Q: What does HSE06 on r²SCAN geometries give for a Ga atom (bonded to 5 O; to 4 O without the defect; 3.01 Å from the defect) at an O vacancy holding two H (charge 0; as two H on metals; the missing O was bonded to 3 Ga; nearest metals Ga at 1.9 Å, Ga at 2.3 Å, Ga at 2.7 Å, Ga at 3.0 Å and Ga at 3.3 Å) in amorphous In-Ga oxide (In:Ga = 1:2) (remark: such values missed their lab check; a learned potential made the glass; includes a lasting rearrangement of the glass)?
A: The C_Q(⁷¹Ga) is 32.0 MHz.

Q: What does DFT-r2SCAN give for an O atom (bonded to 2 In and 1 Ga; 3.36 Å from the defect) at an O vacancy holding one H (charge +1; as H on metal; the missing O was bonded to 1 In, 1 Ga and 2 Zn; nearest metals Zn at 1.9 Å, Zn at 2.0 Å, Ga at 2.1 Å, In at 2.4 Å and In at 3.3 Å) in amorphous indium gallium zinc oxide with an atomic ratio of In:Ga:Zn = 2:3:1 (remark: such values missed their lab check; a learned potential made the glass)?
A: The C_Q(¹⁷O) is 5.78 MHz and the η_Q is 0.60.

Task: estimate the optB86b-vdW on r²SCAN geometries result for vacancy-mediated niobium diffusion in dinickel silicide (Pnma) (Ni sublattice, paired with V_Ni, lattice parameters b < a < c) (remark: not checked against measurements; activation energies built on it missed their lab check).
Answer: migration barrier E_m (∥ [010]) 1.75 eV, E_m (3D), upper bound 2.06 eV and peak energy of the highest impurity–vacancy exchange step, measured from the most strongly bound impurity–vacancy pair 1.29 eV

Q: What does HSE06 on r²SCAN geometries give for an O atom (bonded to 2 Ga and 1 Zn; 2.49 Å from the defect) at interstitial H (charge -1; as H on metal; nearest metals Ga at 1.6 Å, Zn at 2.1 Å, Zn at 2.8 Å, Ga at 2.9 Å and Zn at 3.5 Å) in Ga-Zn-O in the amorphous phase (Ga:Zn at. ratio 2:1) (remark: such values missed their lab check; a learned potential made the glass; usually not the lowest form at this charge; includes a lasting rearrangement of the glass)?
A: The C_Q(¹⁷O) is 5.25 MHz.

Task: estimate the r²SCAN on HSE06 geometries result for Ga on Mg's site next to Ga on Mg's site in MgO (Fm-3m) (charge +1, spin 1/2, about C2v symmetry, nucleus: Ga with 6 O at 2.07 to 2.27 Å, part of the defect and with the most spin) (remark: this charge is never the stable one).
Answer: nuclear quadrupole coupling constant (NQCC) of gallium-69 -0.97 MHz and spin density integrated over the atom's Voronoi cell 0.362 electrons

Q: What does r²SCAN on HSE06 geometries give for the (C_O–Cu_i) defect complex in monoclinic hafnium(IV) oxide (charge 0, spin 1/2, on the O site with 4 Hf at a mean 2.20 Å, about C1 symmetry, nucleus: O with 3 Hf at 2.04 to 2.14 Å, 2.65 Å from the atom with the most spin)?
A: The ¹⁷O nuclear quadrupole coupling e²Qq/h is 0.68 MHz and the spin density integrated over the atom's Voronoi cell is 0.033 electrons.

Task: estimate the rev-vdW-DF2 result for CH2CH2I adsorbed on Ir(111) precovered with 11.6 F per nm² (1.03 nm² cell).
Answer: total net Bader charge summed over the adsorbate atoms 0.68 e, adsorbate-induced work function change -1.51 eV and maximum harmonic vibrational wavenumber of the adsorbate 3012 cm^-1

Q: What does r²SCAN+rVV10 give for a single Al adatom on Ta(110) with both in-plane lattice constants reduced by 1.5% (remark: this method missed its lab check on metal adatoms)?
A: The energy change on adsorbing an isolated atom on the surface (negative if bound) is -4.015 eV.